## HfTi2Pd4Sb4 (I-42m), (101) surface, ending in half a plane of Sb over Pd, from the bulk band edges
hybrid DFT (HSE06) results
ionisation energy: 4.8 eV

## tetragonal VO5P (P4/n), (001) face, O-terminated, with 4 O beneath, from the bulk band edges
r2SCAN+rVV10 results
ionisation energy: 8.0 eV

## Cr2XeF10 (P-1), (001) surface, ending in F over CrF, F, F, Xe and F, from the bulk band edges
r2SCAN+U+rVV10 results
ionisation energy: 8.2 eV

## orthorhombic GeF2 (Pnma), (110) face, Ge-terminated, with F beneath, from the bulk band edges
r2SCAN+rVV10 results
ionisation energy: 7.2 eV

## Sr5As3H (P63/mcm), (0001) surface, ending in half a plane of Sr2H over Sr3As3, from the bulk band edges
r2SCAN+rVV10 results
ionisation energy: 2.3 eV

## triclinic AgP15 (P-1), (001) face, P-terminated, with 2 P, 2 P, P and P beneath, from the bulk band edges
hybrid DFT (HSE06) results
ionisation energy: 5.5 eV

## rhombohedral CdS (R3m), (10-14) face, Cd-terminated, with S beneath, from the bulk band edges
hybrid DFT (HSE06) results
ionisation energy: 7.0 eV
expt.: CdS (phase not stated): ionisation energy = 7.26 eV (photothreshold)

## hexagonal NbCrBa2O6 (P63/mmc), (10-12) face, terminated by a half layer of O, with Nb beneath, from the bulk band edges
r2SCAN+U results
ionisation energy: 5.2 eV